{"formula": "orthorhombic Al3As2P", "sg": "Imm2", "xc": "PBEsol", "εs": 11.2}
{"formula": "w-AsB", "case": "ε_biax = -2.4% in the (0001) plane", "xc": "PBEsol", "εs": 9.8}
{"formula": "tetragonal O2Zr", "sg": "P42/nmc", "case": "ε_biax = -1.5% in the (110) plane", "xc": "PBE", "εs": 60.1, "experimental value": "unstrained O2Zr (tetragonal, P42/nmc): static permittivity 26 (ceramic, 298 K, at 100 kHz)"}
{"formula": "tetragonal BClN2Zr", "sg": "I-4m2", "xc": "LDA", "εs": 17.9}
{"formula": "beta-N2SZr2", "case": "-3% strain applied along the [1-100] axis", "xc": "r²SCAN", "εs": 21.8}
{"formula": "rhombohedral As2HgNa4", "sg": "R-3m", "xc": "PBEsol", "remark": "doubtful", "εs": 10.8}
{"formula": "β-Ge3N4", "sg": "P63/m", "case": "-2.4% biaxial strain in the (0001) plane", "xc": "PBEsol", "εs": 10.5, "experimental value": "Ge3N4 (phase not stated): static permittivity 6.5 (film)"}
{"formula": "ilmenite-type O3TiZn", "sg": "R-3", "xc": "PBEsol", "εs": 25.4, "experimental value": "static permittivity 21 (ilmenite, ceramic, microwave, about 10 GHz)"}
{"formula": "trigonal La2O6ScY", "sg": "P3m1", "xc": "PBE", "εs": 70.1}
{"formula": "NaO", "sg": "Immm", "case": "-3.6% biaxial strain in the (010) plane", "xc": "PBE", "εs": 4.8}
{"formula": "tetragonal CdLi2S4Si", "sg": "I-4", "case": "-2% strain applied along the [001] axis", "xc": "PBE", "εs": 8.0}
{"formula": "orthorhombic Li2O2Pd", "sg": "Immm", "case": "ε_biax = +3% in the (100) plane", "xc": "PBE", "εs": 12.2}
{"formula": "cubic AlIn3P4", "sg": "P-43m", "case": "+2% strain applied along the [110] axis", "xc": "r²SCAN", "εs": 11.9}
{"formula": "rhombohedral CCaN2", "sg": "R-3m", "xc": "PBEsol", "εs": 8.1}
{"formula": "matlockite ClFPb", "case": "-3% (100) biaxial strain, out-of-plane dimension fixed", "xc": "PBEsol", "εs": 25.1}
{"formula": "orthorhombic GeO8Si2Sn", "sg": "Immm", "xc": "PBEsol", "εs": 14.2}
{"formula": "Y2InN3", "sg": "P-3m1", "case": "at 10 GPa", "xc": "r²SCAN", "εs": 33.2}
{"formula": "trigonal AsGa6P5", "sg": "P3m1", "case": "sheared by +4.5% between the [0001] and [1-100] axes", "xc": "PBEsol", "remark": "doubtful", "εs": 12.7}
{"formula": "rhombohedral Bi2GaO6Sc", "sg": "R-3", "case": "lattice parameters set to ScBi2AlO6 values", "xc": "PBEsol", "εs": 55.3}
{"formula": "Na3Cl2Br", "sg": "Immm", "xc": "PBE", "εs": 6.9}
{"formula": "Sc2InAlN4", "sg": "Cm", "case": "at 10 GPa", "xc": "PBE", "εs": 36.7}
{"formula": "rosiaite (O6PbSb2)", "xc": "PBE", "εs": 17.5}
{"formula": "rhombohedral AlGaN2", "sg": "R3m", "case": "+0.75% strain applied along the [11-20] axis", "xc": "PBEsol", "εs": 9.4}
{"formula": "orthorhombic BaCl2", "sg": "Pnma", "case": "ε_biax = -0.75% in the (100) plane", "xc": "PBEsol", "εs": 10.1, "experimental value": "unstrained BaCl2 (Pnma): static permittivity 11.4 (298 K, at 60 MHz)"}
{"formula": "rock-salt CaSe", "sg": "Fm-3m", "case": "+1.2% uniaxial strain along [111]", "xc": "PBEsol", "εs": 12.1, "experimental value": "unstrained CaSe (Fm-3m): static permittivity 7.8"}
{"formula": "pyrite-type MgTe2", "case": "ε_biax = +3% in the (111) plane", "xc": "PBEsol", "remark": "doubtful", "εs": 15.3}
{"formula": "defect chalcopyrite CdGa2Te4", "xc": "PBE", "remark": "doubtful", "εs": 13.2}
{"formula": "double perovskite Ba2YBiO6", "sg": "Fm-3m", "case": "on the lattice of Ba2YNbO6", "xc": "PBE", "εs": 33.8}
{"formula": "wurtzite GaN", "sg": "P63mc", "xc": "r²SCAN", "εs": 9.9, "experimental value": "static permittivity 8.9 (2H)"}
{"formula": "cubic Si", "sg": "I-43m", "case": "+3.6% strain applied along the [001] axis", "xc": "PBE", "εs": 12.3, "experimental value": "unstrained Si (Fd-3m): static permittivity 12 (298 K)"}
{"formula": "trigonal AlBN2", "sg": "P3m1", "case": "ε_biax = +4.5% in the (0001) plane", "xc": "PBEsol", "εs": 13.5}
{"formula": "hexagonal ClLi", "sg": "P63mc", "xc": "PBE", "εs": 4.8, "experimental value": "ClLi (Fm-3m): static permittivity 11.05 (298 K, at 2 MHz)"}